- Rb2TeSe4 [C2/m]: r²SCAN and r²SCAN+rVV10 electronic permittivity 7.13, ionic permittivity 7.19, refractive index 2.67, birefringence 0.561, reflectance below the gap 0.207, electronic polarisability 35.7 Å³ per formula unit
- Cs4US8C8N8 [P4/n]: r²SCAN+rVV10 mean phonon frequency (Cs) 48 cm-1, mean phonon frequency (U) 109 cm-1, mean phonon frequency (C) 756 cm-1, mean phonon frequency (N) 552 cm-1, mean phonon frequency (S) 213 cm-1
- KYS2 [R-3m]: r²SCAN+rVV10 rms displacement along one axis at 0 K (K) 0.059 Å, rms displacement along one axis at 0 K (Y) 0.040 Å, rms displacement along one axis at 0 K (S) 0.052 Å
- RhPtCuS4 [Imma], at a temperature of 600 K: r2SCAN cubic forces at classical thermal displacements percent of harmonic 20, four phonon percent of heat carrying phonons scattering 17, tunnelling percent of conductivity 3